Hf2VSe6 in R-3 by HSE12s -> largest single-site spin moment (m_max) 1.862 μ_B
HSbS2 in No. 2, neutral Sb-on-S antisite defect (Sb_S) (next to 1 H), 32-atom supercell by TASK -> largest single-site spin moment (m_max) 0.239 μ_B
Sr2CeIrO6 in No. 14, (010) surface, t_film = 5.8 Å by HISS -> largest single-site spin moment (m_max) 0.470 μ_B
In15Ga9Te12As2Se10 in No. 8, large pair separation by DFT-LDA -> largest single-site spin moment (m_max) 0.000 μ_B
FeCo4Ni in P3m1, (11-20) surface, 6.1 Å film by r²SCAN -> largest single-site spin moment (m_max) 3.216 μ_B
cotunnite-type MnF2, (001) surface, t_film = 3.4 Å by GGA-PBEsol (remark: not the ground state) -> largest single-site spin moment (m_max) 4.308 μ_B
Sr2CuFeO3S in No. 129, (100) surface, t_film = 3.8 Å by HSE03 -> largest single-site spin moment (m_max) 3.834 μ_B
CuSiO3 in No. 51 by DFT-LDA (remark: not the ground state) -> largest single-site spin moment (m_max) 0.629 μ_B